DFT results

According to r2SCAN+D3(BJ)-ATM, rhombohedral NaLi₂PBr₆ in R3̄ has a volume of 25.4 Å³/atom.
At the PET-OMat-S (machine-learned potential) level, monoclinic NbSb₄ in C2/c shows a lowest optical phonon at the zone centre (negative if imaginary) of 49.61 cm⁻¹.
At the DFT-PBEsol level, RbBaF3 in R3c shows a static dielectric constant of 7.0.
According to CHGNet 0.3.0 (machine-learned potential), Ba2CuAu in P63/mmc (+1.5% uniaxial strain along [1-100]) (remark: without LO-TO splitting) has a highest zone-center phonon frequency of 112 cm-1.
At the DFT-PBEsol level, orthorhombic LiMgInO₃ in Imm2 shows a lowest optical phonon at the zone centre (negative if imaginary) of 171.4 cm⁻¹, a mean electronic relative permittivity of 3.977 and a long-wavelength refractive index (mean over directions) of 1.994.
According to DFT-r2SCAN, cubic Li₃As in Fm3̄m (remark: without LO-TO splitting) has a highest zone-center phonon frequency of 378 cm-1.
According to HSE03, tetragonal TiTaSb in I4/mmm (remark: without LO-TO splitting) has a highest zone-center phonon frequency of 251 cm-1.
At the PET-OMAD-S (machine-learned potential) level, orthorhombic MgHgBeS₃ in Imm2 shows a lowest optical phonon at the zone centre (negative if imaginary) of 37.36 cm⁻¹.
According to SevenNet-l3i5 (machine-learned potential), tetragonal KAg₂PSe₄ in I4̄2m has a formation energy of -0.40 eV/atom.
At the SevenNet-0 (machine-learned potential) level, rhombohedral Zr₃ON in R32 shows a lowest optical phonon at the zone centre (negative if imaginary) of 104.9 cm⁻¹.
According to DFT-HSE06, orthorhombic Ga₂Al₂P₃Sb in Amm2 (same cell size and shape as Ga₂Al₂As₃Sb) has a calculated band gap of 0.70 eV.
At the DFT-r2SCAN level, hexagonal ZrNbSiC in P6₃mc (same cell size and shape as ZrNbAlC) shows a mean distance to the nearest neighbour of 2.403 Å and a mean distance from the Si site to its 12 nearest neighbours of 3.054 Å.
According to DFT-r2SCAN, Cu2NiO2 in R-3m (remark: doubtful) has a lowest optical phonon at the zone centre (negative if imaginary) of 104.3 cm⁻¹.
According to DFT-HSE06, Fr2MoOBr5 in I4mm has a net magnetic moment of 0.11 μB/atom.
According to DFT-r2SCAN, BaZnSi in P63/mmc has a formation energy of -0.47 eV/atom.
According to optPBE-vdW, trigonal Sn₂TiS₃Se₃ in P3m1 has a calculated smallest direct gap of 0.362 eV.